formula	space group	case	method	remark	result
Sr4Bi2O	I4/mmm	-	LDA	-	lowest Γ-point phonon frequency excluding acoustic modes (imaginary reported as negative) 45.67 cm⁻¹
PtCoNiSi₆	Imm2, No. 44	-	PET-OMat-S (machine-learned potential)	without LO-TO splitting	maximum zone-center phonon frequency (no LO-TO splitting) 402 cm⁻¹
TiSnS₂Se₂	Cm, No. 8	-	SCAN	doubtful: it includes the strain energy of another functional's geometry	enthalpy of formation -0.83 eV atom⁻¹
Ta₃W₂Cr₃N₄	P4mm, No. 99	P = 4 GPa	PBE	-	a-axis length 3.014 Å; c-axis length 14.92 Å; density 13.75 g/cc; average nearest-neighbour interatomic distance 2.103 Å; shortest bond length from N to its first coordination sphere 1.993 Å; longest N bond length in the first coordination shell 2.295 Å
NbMo₃	R3̄m, No. 166	-	PBEsol	-	electronic DOS in a window of about ±0.2 eV centered on the Fermi energy 0.493 states/eV per atom; Fermi velocity averaged over the Fermi surface 7.477 10⁵ m/s
ordered Ba₀.₅Sr₀.₅RuO₃	Pmma, No. 51	33% unlike-species pairs, Pmma ordering	MACE-MPA-0 (machine-learned potential)	-	atomic volume 13.0 Å^3/atom
Ba3Ti2SnO9	Pmm2	-	PBE	-	a-axis length 4.076 Å; length of lattice vector b 12.16 Å; c-axis length 4.200 Å; density 6.145 g/cc; average nearest-neighbour interatomic distance 2.134 Å
ordered ZrSi₀.₅Ge₀.₅O₄	Pmmm, No. 47	-1% biaxial strain parallel to (010)	rigid-ion Morse (force field)	-	atomic volume 10.8 Å^3/atom